Calculated properties

crystal  space group  case  functional  remark  result
tetragonal In8Al (100)  I4/mmm  20.3 Å film  HSE06  -  electron work function 3.91 eV
In2B2PAs3  Cm  (010) surface, 9.3 Å film  HSE12s  doubtful: it includes the strain energy of another functional's geometry  γ_surf 0.26 J m⁻²
hexagonal TaCo  P6_3/mmc  Ta_Co^{0}, 36-atom cell  optPBE-vdW  -  average DOS within approximately ±0.4 eV of the Fermi level 1.100 states/eV per atom
hexagonal Fe3GaSn2  P6/mmm  v_Sn^{0}, 36-atom cell  r2SCAN+rVV10  -  total magnetization of the cell 0.000 μB; maximum atom-resolved spin moment 2.534 μB
rhombohedral IrRh2Pt (11-20)  R-3m  5.4 Å film  SevenNet-0 (machine-learned potential)  -  γ_surf 1.96 J m⁻²
TaCu  -  slab cut parallel to the (101) plane, about 10 Å thick ({221} on the underlying cubic axes), with Al for the outermost Cu  r2SCAN  -  calculated band-gap energy 0.00 eV
cubic Cs2PoAt6  Fm-3m  -  r2SCAN  -  length of lattice vector a 12.27 angstrom
tetragonal SrMgAl3  I-4m2  -  HSE06  -  average DOS within approximately ±0.4 eV of the Fermi level 0.247 states/eV per atom